First-principles data

Calculations on the point defect V_Si in Si (net spin 1 μB at charge +1 and 0 μB at charge 0) with r2SCAN (remark: the spin is unsure; a lower electronic state was found; may be wrong, to judge by measurements; such values missed their lab check) yield an effective phonon energy ħΩ in charge state +1, along the +1/0 configuration coordinate of 12 meV, a reorganisation energy λ for q = 0, starting at the q = +1 equilibrium geometry of 0.33 eV, a HR factor, q = 0, starting at the q = +1 geometry of 25 and an effective phonon energy ħΩ in charge state 0, along the +1/0 configuration coordinate of 13 meV.
Calculations on the gas-phase ion-pair formation e⁻ + SiHFBr2 → SiFBr2⁺ + H⁻ + e⁻ with B2GP-PLYP-D3(BJ)//ωB97X-D3(BJ) (remark: not checked against measurements) yield a thermochemical threshold at 0 K of 11.17 eV.
With optB88-vdW//rev-vdW-DF2, we obtain for the elementary reaction *Al(acac)I2 → *Al(acac)I + *I over Al/Co-terminated CoAl(110) (acac: acetylacetonate) (remark: the same calculation in rev-vdW-DF2 missed its lab check; an adsorbate has partly split; the barrier may be far too high, as the path may not begin at the reactant's lowest pose) an activation barrier relative to the adsorbed reactant of 1.03 eV.
With r2SCAN, we obtain for Ta at the Mo(110)/Si-terminated 3C-SiC(111) coincidence interface (one solute atom per 0.84 nm², matched at 6:5 surface cells, rotated by 19.5°, SiC strained by 2.3% and 0.2%) (remark: this method missed its lab check; an idealized interface, with no sites tried inside the SiC) a Rice-Wang ΔW_sep per solute, solute retained on the cleaved Mo surface (< 0 embrittling) of 0.12 eV and a work of separation with solute minus that without, per area (solute on the Mo side of the fracture) of 0.02 J/m2.